| Crystal | Symmetry | Functional | Remark | net magnetic moment μ [μ_B/atom] |
|---|---|---|---|---|
| Au2IBr | Cmme | r2SCAN+rVV10 | - | 0.00 |
| KMo2O6 | Pmmn | r²SCAN | - | 0.00 |
| Li2PbZn | Fm-3m, no. 225 | r²SCAN | - | 0.00 |
| BiCdO2I | P21/m | HSE | - | 0.00 |
| GaNd2Zn | Fm-3m, no. 225 | r²SCAN | 4f moments left out | 0.00 |
| B2Ni7P5Ta7 | Amm2, no. 38 | r²SCAN | - | 0.00 |
| BaCu2O2 | I-42d, no. 122 | r²SCAN | - | 0.00 |
| Lu2NaO6Ta | R3, no. 146 | r2SCAN+rVV10 | - | 0.00 |
| GdGeNaO6Ti | Pc, no. 7 | r2SCAN+U | the magnetic order is undecided | 0.70 |
| NaLi5O3 | R-3m | r²SCAN | - | 0.00 |
| ClCu2GdO4 | P4/mmm, no. 123 | r²SCAN | - | 0.65 |
| Li7Sn2 | Imma, no. 74 | r²SCAN | - | 0.00 |
| HLaNiO3 | Pmc21, no. 26 | r2SCAN+U | - | 0.00 |
| Cs2FeO3 | C2/c | r²SCAN | - | 0.00 |
| MnS5Zn4 | P3m1, no. 156 | r²SCAN | - | 0.00 |
| CsKLaO5Ta | P4/nmm, no. 129 | r²SCAN | - | 0.00 |